1. w-AlN, Zn diffusing interstitially, path: the lowest for long-range travel within one plane, charge 0: HSE06 (remark: not checked against measurements) migration barrier 0.43 eV
2. HexSH adsorbed on bare β-Mo2N(001), molecularly adsorbed at 0.69 per nm²: r2SCAN+rVV10 (remark: this method missed its lab check; the surface is metastable, as it has a lower form; at best metastable, as a reacted form is lower in r2SCAN+rVV10) adsorption energy E_ads (negative = exothermic) -1.80 eV
3. tetragonal CuAl₂ intermetallic (I4/mcm, #140), bound Br–vacancy pair, with the vacancy on the Al site,: RPBE on rescaled r2SCAN geometries (remark: not checked against measurements; the small cell strains the interstitial, raising its energy) log10 of the vacancy concentration per host atom required to trap 50% of the Br at 100 °C -26.2, log10 of the vacancy concentration per host atom required to trap 50% of the Br at 400 °C -15.0, log10 of the vacancy concentration per host atom required to trap 50% of the Br at 800 °C -9.9
4. a-SiO₂ (normal density, bond-switching model), one CO molecule, at one cell's limiting aperture, a ring window of 8 Si and 8 O atoms, centered 2.01 Å from the closest atom of the undeformed glass, nearest contact C–O 2.48 Å: r2SCAN on r2SCAN+rVV10 geometries (remark: not checked against measurements; the glass is a bond-switching model) bottleneck energy of the easiest permeation path through the glass, relative to the permeant in vacuum 1.16 eV, diffusion energy barrier ΔE_diff (top of the easiest pathway through the glass, with the lowest-energy site as zero) 1.24 eV
5. inward migration of atomic hydrogen at the (100) surface of copper, H coverage 1.7 atoms/nm², from the most stable surface site to the most stable subsurface site up to 2.15 Å deep: BEEF-vdW on rescaled rev-vdW-DF2 geometries E_a (overall, without ZPE) 0.93 eV
6. α-Si3N4 (P31c), interstitial Al: r2SCAN with HSE06 band edges (remark: a lower state may be missing; the guest may have taken a host atom's site; the host's gap may be too narrow) (2+/+) thermodynamic transition level above the valence band edge 2.40 eV, (2+/+) thermodynamic transition level below the conduction band edge 3.73 eV, (+/0) thermodynamic transition level above the valence band edge 3.38 eV, (+/0) thermodynamic transition level below the conduction band edge 2.75 eV, (0/-) thermodynamic transition level above the valence band edge 4.11 eV, (0/-) thermodynamic transition level below the conduction band edge 2.02 eV
7. a-Si₂N₂O surface model with a mixed termination of NH₂ at 1.7/nm², OH at 3.4/nm² and NH at 3.4/nm², band of the antisymmetric Si-N stretch of NH bonded to two Si (mixed with the Si-O stretch of OH bonded to Si; 2 modes per cell), 1.2 nm² per periodic cell: PBEsol (remark: one small patch, and a learned potential made the glass) d_avg of the bonds involved in the stretching mode 1.721 angstrom
8. trigonal tantalum nitride Ta₂N (P3̄1m, #162), F diffusing interstitially: PBEsol on rescaled r2SCAN geometries (remark: not checked against measurements; reaching this path from the most stable site may cost more) diffusion barrier in the (001) plane without zero-point correction 0.83 eV, energy barrier to diffusion parallel to the (001) plane with zero-point vibrational energy from r2SCAN 0.79 eV
9. clean molybdenum (110) surface, MoOCl4 adsorbed on a full inhibitor layer of butanethiol (bound by BuSH → C4H9S* + ½ H2; 5.9 per nm²), in-plane cell area 1.54 nm²: transition-state theory on r2SCAN+rVV10 (remark: not checked against measurements; each molecule is taken to wait as the bound ion; it binds more strongly between the inhibitors; the adsorbed precursor is ionized, so this holds only at about one per cell; with estimated vibrations) E_a(molecular desorption, 400 °C) in the Arrhenius rate law 1.94 eV, log₁₀ of the Arrhenius prefactor for desorption of the intact molecule, in s⁻¹, at 400 °C 16.6, decadic logarithm of the molecular desorption rate constant in s⁻¹ at 250 °C -2.1, decadic logarithm of the molecular desorption rate constant in s⁻¹ at 400 °C 2.1, decadic logarithm of the molecular desorption rate constant in s⁻¹ at 550 °C 4.7
10. isolated slab of 12 cation layers cleaved from bulk α-Al₂O₃ (corundum, R3̄c) along the (101̄0) plane, indexed using lattice constants 4.8 × 4.8 × 13.0 Å, double-sided O adsorption as peroxo species, +2 O per face per lateral cell of 62 Å²: r2SCAN+rVV10 (remark: not checked against measurements) mean metal–ligand bond distance ⟨d⟩ in metal layer 1 numbered from the surface and averaged over the two faces 1.804 angstrom, mean metal–ligand bond distance ⟨d⟩ in metal layer 2 numbered from the surface and averaged over the two faces 1.882 angstrom, mean metal–ligand bond distance ⟨d⟩ in metal layer 3 numbered from the surface and averaged over the two faces 1.893 angstrom, mean metal–ligand bond distance ⟨d⟩ in metal layer 4 numbered from the surface and averaged over the two faces 1.899 angstrom, mean metal–ligand bond distance ⟨d⟩ in metal layer 5 numbered from the surface and averaged over the two faces 1.899 angstrom, mean metal–ligand bond distance ⟨d⟩ in metal layer 6 numbered from the surface and averaged over the two faces 1.898 angstrom
11. polar o-ZrO₂ co-doped on the cation sublattice with Sc (3.12%) and Nb (3.12%), zero pressure, one Zr₃₀ScNbO₆₄ SQS: r2SCAN+rVV10 average dynamical charge of Sc, Born (transverse) 4.09 e, average dynamical charge of Zr, Born (transverse) 5.38 e, average dynamical charge of Nb, Born (transverse) 6.28 e, average dynamical charge of O, Born (transverse) -2.69 e
12. Co (P63/mmc), under a constant hydrostatic tension of 2 GPa, in tension along [2-1-10], other stresses relaxed, stress and strain counted from the hydrostatic state: r²SCAN σ_true (tension, ε = 1%) 1.48 GPa, σ_true (tension, ε = 1.75%) 2.31 GPa, σ_true (tension, ε = 2.1%) 2.67 GPa, σ_true (tension, ε = 2.5%) 2.85 GPa, σ_true (tension, ε = 2.8%) 2.93 GPa, σ_true (tension, ε = 3.1%) 2.82 GPa
13. HBr* on bixbyite Y₂O₃(111) fluorinated with 3.1 bridging F per nm², molecularly adsorbed at 0.52 per nm²: ωB97M-V//r2SCAN+rVV10 (remark: not checked against measurements; at best metastable, as a reacted form is lower in r2SCAN+rVV10) adsorption energy E_ads (negative = exothermic) -0.45 eV
14. Si(100)-(2×1), with one H on each dimer atom, dicarbonyl(cyclopentadienyl)(ethyl)ruthenium adsorbed, 1.18 nm² cell, gas at 10 Pa: transition-state theory on r2SCAN+rVV10 (remark: not checked against measurements) log10 of the equilibrium site occupancy (fraction of sites) by the intact molecule at 250 °C, neglecting reactions -9.4
15. monoclinic HfO₂, W–H complex (W_Hf–Hᵢ), charge -1, C1 symmetry, local vibrational mode: the highest of 2, mainly a stretch of W-H: PBEsol at r2SCAN's lattice harmonic vibrational wavenumber 2078 cm-1
16. Pca2₁ ZrO₂ with 6.25% Lu on cation sites, compensated by vacancies on 1.56% of O sites, ε_biax = 0%, (111) film, one Zr₃₀Lu₂O₆₃ SQS, monodomain, axes: 1 long, 3 along P (P = 0 in fluorite): r2SCAN+rVV10 (remark: not checked against measurements) piezoelectric tensor element e33 -1.36 C m⁻², piezoelectric tensor element e31 -1.23 C m⁻², piezoelectric tensor element e32 -1.70 C m⁻², piezoelectric tensor element e15 -0.17 C m⁻², piezoelectric tensor element e24 0.72 C m⁻²
17. bare W(110), surface W atom (bonded to 10 W, and to Si of the adsorbate; level with the adsorbate-free surface's top heavy atom) beside reacted SiHCl3 (split into Cl2HSi (on W) and Cl (on W)), coverage 0.88 per nm²: r2SCAN+rVV10 (remark: other products may be lower) W-W bond length (min) 2.69 angstrom, longest W-W bond distance 3.19 angstrom, r(W_surf–Si_ads) 2.98 angstrom
18. SiH3 adsorbed on Si-terminated tetragonal MoSi2(112) precovered with 4.0 N(CH3)2 per nm², 1.24 nm² cell: rev-vdW-DF2 (remark: an adsorbed state may be short-lived) nearest-neighbour distance from adsorbate Si to surface Si 2.38 angstrom, d_max(Si-H) within the adsorbate 1.50 angstrom
19. initially unpassivated rhodium (100) surface with oxygen adsorbed to an areal density of 27.9 atoms/nm², reaction 1/2 O2(g) → O(surface), 1.15 nm² slab cell: r2SCAN+rVV10 (remark: this method missed its lab check; a rebuilt layer, which a real surface needn't reach; its electronic state is in doubt) cumulative average reaction energy up to this coverage, starting from zero -1.59 eV, mean differential reaction energy over the coverage step from 20.9 per nm² to this coverage -1.62 eV
20. diamond-cubic Ge, substitutional Br atom, q = +1, defect density 1×10²⁰ cm⁻³, without phonon-carrier scattering: r2SCAN + T-matrix and Boltzmann transport (remark: this method missed its lab check on dopants that give free carriers; rough, as its electronic state depends on the k-points; rough, as an atom is too loosely held to be harmonic) avg. phonon-defect scattering rate (ΔIFC only, f = 0.5 THz) 0.17 ns⁻¹, avg. phonon-defect scattering rate (ΔIFC only, f = 1 THz) 4.1 ns⁻¹, avg. phonon-defect scattering rate (ΔIFC only, f = 1.5 THz) 130 ns⁻¹, avg. phonon-defect scattering rate (ΔIFC only, f = 2 THz) 100 ns⁻¹, avg. phonon-defect scattering rate (ΔIFC only, f = 3 THz) 89 ns⁻¹, avg. phonon-defect scattering rate (ΔIFC only, f = 4 THz) 75 ns⁻¹
21. low-density amorphous InGaZnO₄ (5.53 g/cm³), O atom (bonded to 2 In and 1 Ga; 3.07 Å from the defect) at an O vacancy holding one H (charge +1; as H on metal; the missing O was bonded to 2 In and 1 Ga; nearest metals In at 2.1 Å, In at 2.2 Å, Ga at 2.9 Å, Zn at 3.8 Å and Zn at 4.1 Å): LAK on r2SCAN geometries (remark: such values missed their lab check; a learned potential made the glass) nuclear quadrupole coupling constant C_Q of ¹⁷O 4.73 MHz
22. Si DB with three C nearest neighbours near the interface of SiO₂/4H-SiC, polar faces, 0.8 Å into the 4H-SiC from interface 1, the Si face, (0001), of 4H-SiC against SiO2, total charge 0, reaction: Si-Cl + H2O → Si-OH + HCl: HISS (remark: one path at one site in one model; an end point may not be fully relaxed; not checked against measurements) energy of the initial state with respect to a lone neutral passivated site and a free H₂O molecule 0.12 eV, E(TS) w.r.t. isolated passivated site (q = 0) + gas-phase H₂O 1.86 eV, energy of the final state with respect to the neutral passivated site alone and a free H₂O molecule -0.19 eV
23. a-In–Ga–Zn–O with cation ratio In:Ga:Zn = 2:1:2, In atom (bonded to 5 O at 2.09 to 2.27 Å), undefected host, quenched structure no. 1: LAK on r2SCAN geometries (remark: such values missed their lab check, which had only other elements; a learned potential made the glass) C_Q(¹¹⁵In) 294 MHz
24. cubic PtAl intermetallic (P2₁3, #198), chlorine displaced off-center from the platinum lattice site: RPBE (remark: not checked against measurements) ΔE_f relative to the most stable Cl site (Pt-rich limit set by E_f = 0 for a native defect) 0.80 eV, ΔE_f relative to the most stable Cl site (Al-rich limit set by E_f = 0 for a native defect) 0.00 eV, relative formation energy of Cl (most stable site = 0) at chemical potentials midway between the two limits 0.00 eV
25. amorphous In-Ga-Zn oxide (In:Ga:Zn = 3:1:1), O atom (bonded to 3 In and 1 Ga at 1.88 to 2.47 Å), defect-free, quenched sample 1: HSE06 on r2SCAN geometries (remark: such values missed their lab check; a learned potential made the glass) nuclear quadrupole coupling constant C_Q of ¹⁷O 3.26 MHz
26. gaseous AlCl3(thf)⁺, doublet, cation of: trichloro(tetrahydrofuran)aluminium: ωB97X-D3(BJ) maximum Hirshfeld spin population on a single Cl atom 0.50, Hirshfeld spin population on the tetrahydrofuran ligand 0.00
27. non-polar orthorhombic (Pbcn) HfO2 with Al on 6.25% of the cation sites and compensating vacancies on 1.56% of the O sites, with the dopants filling adjacent cation planes in turn, normal to the polar phase's b axis, stress-free, Hf30Al2O63 cell: r2SCAN+rVV10 mean q_B(Al) 2.60 e, mean q_B(Hf) 2.73 e, mean q_B(O) -1.38 e
28. the gas-phase dissociative electron attachment e⁻ + CF3CH=CHF → CF3CCHF⁻ + H, parent molecule: (E)-1,3,3,3-tetrafluoropropene: CCSD(T)//ωB97X-D3(BJ) (remark: not checked against measurements) thermochemical threshold at 0 K 2.33 eV
29. bare C54-phase TiSi₂(001), O atom (bonded to N, and to Ti of the surface) of intact adsorbed N2O, θ = 0.64 nm⁻²: PBEsol ΔSCF on r2SCAN+rVV10 geometries (remark: its lab check passed, but had no case like this; the thin slab distorts; the surface is metastable, as it has a lower form; at best metastable, as a reacted form is lower) binding energy of the O 1s photoemission line (zero at the Fermi level, calibrated using one measured line) 531.24 eV
30. antipolar orthorhombic Pbca ZrO₂ with a calcium cation fraction of 3.12% and a compensating oxygen-vacancy concentration of 1.56% of O sites, in-plane lattice fixed to the polar phase's (001) plane at +1% biaxial strain, most stable orientation of this phase, one Zr₃₁CaO₆₃ special quasirandom structure: r2SCAN+rVV10 Ca effective coordination number 6.0, average bond distance of Ca to its bonded neighbors 2.314 angstrom, Zr effective coordination number 6.7, average bond distance of Zr to its bonded neighbors 2.151 angstrom, O effective coordination number 3.4, average bond distance of O to its bonded neighbors 2.151 angstrom
31. gaseous CH3OCH2C(CH3)OC(O)CH3: ωB97M-V//ωB97X-D3(BJ) (remark: not checked against measurements) adiabatic electron affinity (anion is a weakly bound complex of fragments) 1.30 eV
32. Cl⁺ elimination from BiCl₂⁺ in vacuum to yield BiCl: ωB97M-V//ωB97X-D3(BJ) (remark: not checked against measurements) dissociation energy at 0 K 7.36 eV